Calculated properties

## amorphous InGaZnO$_{4}$ with a low mass density of 5.24 g cm⁻³, O atom (bonded to 2 In and 1 Zn at 1.99 to 2.05 Å), defect-free, melt-quenched sample 1
LAK on r2SCAN geometries results
remark: such values missed their lab check; a learned potential made the glass
quadrupole coupling C_Q of ¹⁷O: 4.39 MHz